Crystal & Space group & Case & Functional & Remark & Result \\
\hline
monoclinic ZrO₂ & #14 & pair made of chlorine at the oxygen position and germanium at the zirconium position, charge 0, spin 1/2, on the O site with 3 Zr at a mean 2.09 Å, about C1 symmetry, nucleus: O with 1 Ge at 1.82 Å and 2 Zr at 2.06 to 2.17 Å, 1.82 Å from the atom with the most spin & r²SCAN on HSE06 geometries & this charge is never the stable one & nuclear quadrupole coupling constant of ¹⁷O -3.89 MHz; Voronoi atomic spin population ρ 0.048 electrons \\
corundum (Al₂O₃) & - & pair made of lanthanum at the aluminum position and yttrium at the aluminum position, charge +2, spin 1, about C1 symmetry, nucleus: O with 3 Al at 1.87 to 2.01 Å and 1 O at 2.11 Å, with the most spin & r²SCAN on HSE06 geometries & - & nuclear quadrupole coupling constant of ¹⁷O -8.10 MHz; Voronoi atomic spin population ρ 0.515 electrons \\
monoclinic HfO2 & P21/c & C on O's site next to Mg on Hf's site, charge -1, spin 1/2, on the O site with 3 Hf at a mean 2.08 Å, about C1 symmetry, nucleus: O with 4 Hf at 2.11 to 2.28 Å, 2.54 Å from the atom with the most spin & HSE06 & this charge is never the stable one; the sign means little, as η is near 1 & nuclear quadrupole coupling constant of ¹⁷O -1.09 MHz; nuclear quadrupole coupling asymmetry η 0.92 \\